compound  symmetry  case  method  remark  result
Fe2Si  P-3m1  Bi substituting for Si, 1 in 12  PET-OMat-S (machine-learned potential)  -  substitution energy 4.5 eV
HfIr4Zn2Zr  P4/mmm  neutral Zr vacancy (VZr), periodic cell with 32 atoms  DFT-r2SCAN  -  density of states within about 0.4 eV of the Fermi level 0.305 states/eV per atom
HfN6Ta3  P21/m  -  r2SCAN+SOC  -  density of states within about 0.4 eV of the Fermi level 0.217 states/eV per atom
BaBiFMg  P4/nmm  -  TM  doubtful: it includes the strain energy of another functional's geometry  energy of formation -1.9 eV/atom
Co5Ge3Mn  P63/mcm  Zn on the Co site (ZnCo) (11-fold site), site fraction 1/20  DFT-r2SCAN  not the ground state  lattice constant a 7.016 Å; mean distance from the doped site to its 11 nearest neighbours 2.581 Å
AlB8Ta3  P6/mmm  neutral Ta-on-Al antisite (TaAl), periodic cell with 48 atoms  SG4  -  density of states within about 0.4 eV of the Fermi level 0.269 states/eV per atom
Cu3Pt2  C2/m  neutral Cu vacancy (VCu) (site 1 of 2), periodic cell with 30 atoms  DFT-HSE06  -  density of states within about 0.4 eV of the Fermi level 0.353 states/eV per atom
Pd3Pt5 (110)  P4/mmm  slab thickness = 3.9 Å  DFT-PBEsol  -  work function 5.6 eV